Simulation summary

Q: What does RPBE give for interstitial Br in Co (space group Fm-3m) (ferromagnetic, another low site, Br takes a site of Co and pushes that atom out, Br next to 9 Co, host Co displaced off the lattice sites, 0.48 Å from the nearest ideal Co site)?
A: The Br Bader charge is -0.47 e, the Br Bader volume is 15.7 Å3, the Br site moment, m(Br) is 0.09 Bohr magnetons and the change in total magnetic moment relative to the perfect crystal is -1.9 Bohr magnetons.